Calculated properties

compound	system	method	remark	estimated residual outward kinetic energy of CH after escape, for a recoil energy of 15.74 eV [eV]	estimated residual outward kinetic energy of CH after escape, for a recoil energy of 16.82 eV [eV]
diamond(111), with one H on each top C atom	recoil ejection of CH from the surface, kick along the outward normal to the group CH as a whole, which has 3 C-C bonds to the surface and whose C lies 1.10 Å below the highest atom, 0.88 nm² cell at 0 K	r2SCAN molecular dynamics	not checked against measurements	0.44	1.96